Compound; Symmetry; Theory; Result
Ba2Pd2Ag; Immm; r²SCAN; "optical dielectric constant (real part, 633 nm) 2.4; imaginary part of the dielectric function at 633 nm 13"
AgFe(SeO4)2; C2/m; r2SCAN+U; "average net Bader charge per Ag atom 0.80 e; average net Bader charge per Fe atom 2.04 e; average net Bader charge per Se atom 2.98 e; average net Bader charge per O atom -1.10 e"